First-principles data

NaLaGeO4 [P4/nmm] | PET-OMat-S (machine-learned potential) | elastic stiffness c44 54.83 GPa | isotropic Poisson ratio (VRH) 0.275 | longitudinal sound speed in the polycrystalline material 6.042 km/s | transverse sound velocity v_t of the polycrystalline aggregate 3.366 km/s | elastic-constant Debye temperature T_D 473.6 K
rhombohedral Te2Zr [#166], ε_biax = +1% in the (0001) plane | HSE06+D3(BJ) | theoretical E_g 0.00 eV
hexagonal AlC2Nb4Zn [#187] | PBEsol+DMFT | largest lasting magnetic moment of any d shell in the paramagnetic regime 0.092 μ_B | largest instantaneous d-electron local moment 1.705 μ_B | mass enhancement factor 1.081
rhombohedral CdHg4SeTe4 [#160], ε_biax = +4.5% in the (11-20) plane | LDA | theoretical E_g 0.00 eV
monoclinic ordered SnS0.5Te0.5 [#8] | PET-MAD-S 1.6 (machine-learned potential) | mean atomic volume 29.3 A^3/atom
tetragonal Re3Ti5 [#123] | r2SCAN+SOC | E_form -0.33 eV atom⁻¹
tetragonal Al5Rh [#123] | r2SCAN+rVV10 | DOS near E_F (about ±0.2 eV) 0.313 states/eV per atom | orientationally averaged unscreened plasma frequency 6.971 eV | c-axis Drude plasma frequency 6.401 eV | ρ_0λ averaged over transport directions 10.02 10⁻¹⁶ Ω m² | in-plane ρλ product 9.435 10⁻¹⁶ Ω m² | ρλ product along [001] 11.43 10⁻¹⁶ Ω m²
rhombohedral AlF6Sb [#148] | r²SCAN | theoretical E_g 5.12 eV